Simulation summary

| Formula | Symmetry | Theory | Result |
|---|---|---|---|
| La₂Pt₂Si | Immm | r²SCAN | formation energy per atom -1.12 eV/atom |
| KPrPdO3 | C2/m | r2SCAN shifted to the HSE06 gap | 589 nm refractive index for polarization 3° off the c-axis 2.03; refractive index (589 nm, nearly ⊥ bc plane) 2.30; real part of the refractive index for E ∥ b at 589 nm 2.41 |